Computed values

Sr3CoInO6 [R-3c], 300 K by r2SCAN+U -> cubic forces at classical thermal displacements percent of harmonic 14, four phonon percent of heat carrying phonons scattering 4, tunnelling percent of conductivity 6
YNi2SbO6 [R3], 300 K by r2SCAN+U -> cubic forces at classical thermal displacements percent of harmonic 14, four phonon percent of heat carrying phonons scattering 3, tunnelling percent of conductivity 3
HfAl4C4 [P-3m1], at 300 K by r2SCAN meta-GGA -> cubic forces at classical thermal displacements percent of harmonic 13, four phonon percent of heat carrying phonons scattering 3, tunnelling percent of conductivity 2
CsEr2Ag3Te5 [Cmcm], 300 K by r2SCAN+rVV10 -> cubic forces at classical thermal displacements percent of harmonic 25, four phonon percent of heat carrying phonons scattering 14, tunnelling percent of conductivity 25
Ca3GaN3 [Cmcm], 600 K by r2SCAN meta-GGA -> cubic forces at classical thermal displacements percent of harmonic 23, four phonon percent of heat carrying phonons scattering 13, tunnelling percent of conductivity 19
Na3FeO3 [P21/c], at 300 K by r2SCAN+U -> cubic forces at classical thermal displacements percent of harmonic 22, four phonon percent of heat carrying phonons scattering 11, tunnelling percent of conductivity 22
cordierite (Mg2Al4Si5O18), 600 K by r2SCAN meta-GGA -> cubic forces at classical thermal displacements percent of harmonic 19, four phonon percent of heat carrying phonons scattering 15, tunnelling percent of conductivity 30
Ag3CuIn4Te8 [P-4], at 300 K by r2SCAN+rVV10 -> cubic forces at classical thermal displacements percent of harmonic 24, four phonon percent of heat carrying phonons scattering 25, tunnelling percent of conductivity 7
ZnNiTiO4 [Imma], 600 K by r2SCAN+U -> cubic forces at classical thermal displacements percent of harmonic 24, four phonon percent of heat carrying phonons scattering 17, tunnelling percent of conductivity 15
RhSnTe [P21/c], 600 K by r2SCAN meta-GGA -> cubic forces at classical thermal displacements percent of harmonic 22, four phonon percent of heat carrying phonons scattering 8, tunnelling percent of conductivity 3
delta-diyttrium trisulfide, 300 K by r2SCAN meta-GGA -> cubic forces at classical thermal displacements percent of harmonic 17, four phonon percent of heat carrying phonons scattering 4, tunnelling percent of conductivity 10
Mg3MnS4 [P2/c], 300 K by r2SCAN meta-GGA -> cubic forces at classical thermal displacements percent of harmonic 19, four phonon percent of heat carrying phonons scattering 12
Cu2ZnSnS4 [P-42m], at 300 K by r2SCAN meta-GGA -> cubic forces at classical thermal displacements percent of harmonic 22, four phonon percent of heat carrying phonons scattering 18, tunnelling percent of conductivity 1
Ba12FeSi3S20 [Pm], 300 K by r2SCAN+rVV10 -> cubic forces at classical thermal displacements percent of harmonic 19, four phonon percent of heat carrying phonons scattering 6, tunnelling percent of conductivity 19
C54 TiGe2 [Fddd], at 600 K by r2SCAN meta-GGA -> cubic forces at classical thermal displacements percent of harmonic 22, four phonon percent of heat carrying phonons scattering 12, tunnelling percent of conductivity 4
NbSb3O8 [Pc], 600 K by r2SCAN meta-GGA -> cubic forces at classical thermal displacements percent of harmonic 19, four phonon percent of heat carrying phonons scattering 21, tunnelling percent of conductivity 45
Ba3Si2B6O16 [P-1], 300 K by r2SCAN meta-GGA -> cubic forces at classical thermal displacements percent of harmonic 12, four phonon percent of heat carrying phonons scattering 10, tunnelling percent of conductivity 11
Ga4V2O9 [P-3c1], at 600 K by r2SCAN+U -> cubic forces at classical thermal displacements percent of harmonic 21, four phonon percent of heat carrying phonons scattering 9, tunnelling percent of conductivity 37
InTe [P-6m2], at 600 K by r2SCAN+rVV10 -> cubic forces at classical thermal displacements percent of harmonic 28, four phonon percent of heat carrying phonons scattering 28, tunnelling percent of conductivity 2
KGdTe4 [P4/nbm], 300 K by r2SCAN+rVV10 -> cubic forces at classical thermal displacements percent of harmonic 21, four phonon percent of heat carrying phonons scattering 6, tunnelling percent of conductivity 7
AgSiF6 [P-1], 300 K by r2SCAN meta-GGA -> cubic forces at classical thermal displacements percent of harmonic 16, four phonon percent of heat carrying phonons scattering 22, tunnelling percent of conductivity 7
SrRuTeO6 [P312], 600 K by r2SCAN meta-GGA -> cubic forces at classical thermal displacements percent of harmonic 22, four phonon percent of heat carrying phonons scattering 7, tunnelling percent of conductivity 17
SrRuN3 [P2/m], 600 K by r2SCAN meta-GGA -> cubic forces at classical thermal displacements percent of harmonic 25, four phonon percent of heat carrying phonons scattering 16, tunnelling percent of conductivity 16
langasite Ba3Co3(TeO6)(PO4)2, 300 K by r2SCAN+U -> cubic forces at classical thermal displacements percent of harmonic 14, four phonon percent of heat carrying phonons scattering 16, tunnelling percent of conductivity 24
matlockite-type bismuth(III) oxychloride, 600 K by r2SCAN+rVV10 -> cubic forces at classical thermal displacements percent of harmonic 20, four phonon percent of heat carrying phonons scattering 16, tunnelling percent of conductivity 10
double perovskite La2MnTiO6, 300 K by r2SCAN+U -> cubic forces at classical thermal displacements percent of harmonic 15, four phonon percent of heat carrying phonons scattering 6, tunnelling percent of conductivity 14
magnesium tetraborate [Cmcm], 600 K by r2SCAN meta-GGA -> cubic forces at classical thermal displacements percent of harmonic 14, four phonon percent of heat carrying phonons scattering 5, tunnelling percent of conductivity 8
BaCa2Te3 [P-3m1], 300 K by r2SCAN+rVV10 -> cubic forces at classical thermal displacements percent of harmonic 21, four phonon percent of heat carrying phonons scattering 10, tunnelling percent of conductivity 2
ordered Ba0.8Ca0.2Se [R-3m], 600 K by r2SCAN+rVV10 -> cubic forces at classical thermal displacements percent of harmonic 28, four phonon percent of heat carrying phonons scattering 17, tunnelling percent of conductivity 10
Cu2MoS4 [P-42m], at 600 K by r2SCAN+rVV10 -> cubic forces at classical thermal displacements percent of harmonic 24, four phonon percent of heat carrying phonons scattering 17, tunnelling percent of conductivity 5
AgGa5Se4S4 [P-42m], at 600 K by r2SCAN meta-GGA -> cubic forces at classical thermal displacements percent of harmonic 25, four phonon percent of heat carrying phonons scattering 26, tunnelling percent of conductivity 15
Sm2SiO4Te [Pbcm], 600 K by r2SCAN meta-GGA -> cubic forces at classical thermal displacements percent of harmonic 20, four phonon percent of heat carrying phonons scattering 14, tunnelling percent of conductivity 23